First-principles data

r2SCAN+D3(BJ) run on N5S5Cl (#15), I(Cl) center, 1 out of 4 finished: calculated largest eigenvalue gap in the neighborhood of the Fermi level = 1.200 eV, calculated energy gap between occupied and unoccupied states = 1.200 eV
DD-r2SCANH run on AgK5O2Cl2 (#65), V(K) (q = 0) center (13-fold site), 30-atom supercell finished: calculated largest eigenvalue gap in the neighborhood of the Fermi level = 2.421 eV, total spin magnetic moment of the cell = 1 μB, largest local spin magnetic moment μ_spin = 0.687 μB
DFT-HSE06 run on Zn2HgSe2Te (#156), Al(Zn) center (next to 4 Se), 1 out of 8 finished: calculated largest eigenvalue gap in the neighborhood of the Fermi level = 0.694 eV, calculated energy gap between occupied and unoccupied states = 0.000 eV
DFT-HSE06 run on CrSrO4 (#88), vanadium at the chromium position, dopant: V, 12.5% finished: calculated largest eigenvalue gap in the neighborhood of the Fermi level = 2.873 eV, calculated energy gap between occupied and unoccupied states = 0.879 eV, total spin magnetic moment of the cell = 1 μB, largest local spin magnetic moment μ_spin = 0.252 μB; vs measured: undoped CrSrO4 (P21/c): band gap 2.44 eV
DD-RSH-CAM run on AlAgO2 (#194), vanadium at the aluminum position, 1 out of 8 (remark: doubtful) finished: calculated largest eigenvalue gap in the neighborhood of the Fermi level = 3.215 eV; vs measured: undoped AlAgO2 (orthorhombic β, Pna21): band gap 2.95 eV
DFT-HSE06 run on Zn3CdSTe3 (#25) finished: calculated largest eigenvalue gap in the neighborhood of the Fermi level = 1.471 eV, calculated energy gap between occupied and unoccupied states = 1.471 eV
DFT-r2SCAN run on NbCu3Se3Te (#160), S(Te) center, 1 out of 4 finished: calculated largest eigenvalue gap in the neighborhood of the Fermi level = 1.344 eV, calculated energy gap between occupied and unoccupied states = 1.344 eV
AM05 run on TeSe3O (#1) finished: calculated largest eigenvalue gap in the neighborhood of the Fermi level = 1.153 eV, calculated energy gap between occupied and unoccupied states = 1.153 eV